At the SOGGA level, Pb$_2$Ga$_2$O$_5$ (Immm) shows an electron effective mass of 0.84 electron masses.